La4Ge2Cl3 (space group P-3m1) by rev-vdW-DF2 => magnetic moment per atom 0.0 Bohr magnetons per atom
Ag₄HgGe₂S₇ (space group No. 9) by HSE06 => calculated E_g 1.6 eV
copper(I) sulfide (space group No. 96), temperature: 600, bands: hse06, carriers: electrons, doping: 19 by r²SCAN's bands fitted to HSE06's (with spin-orbit coupling) => band gap used in the calculation (HSE06 with spin-orbit coupling) 1.73 eV
WSi (space group No. 198) by r2SCAN => cell volume per atom 14 A^3/atom